Simulation summary

compound, space group, case, method, remark, result
Mn3GeSn2, P6/mmm, treated as non-magnetic, DFT (LDA), -, electronic DOS in a window of about ±0.4 eV centered on the Fermi energy 1.681 states/eV per atom
Ca5Au4Cd, P4/mmm, -, DFT-r2SCAN, doubtful, electronic DOS in a window of about ±0.2 eV centered on the Fermi energy 0.632 states/eV per atom
Sr2ZrIrO6, C2/m, P = 6 GPa, DFT-r2SCAN, -, lattice parameter a 9.742 Å; lattice parameter b 5.607 Å; unit-cell edge length c 5.696 Å; ρ_calc 7.280 g/cm^3; ⟨dNN⟩ 2.093 Å; minimum first-shell distance around O 1.973 Å
SrCrMoO6, Cm, -, PBEsol+DMFT, -, maximum long-time d-shell magnetic moment in the paramagnetic phase 1.830 Bohr magnetons; largest instantaneous d-shell magnetic moment 2.255 Bohr magnetons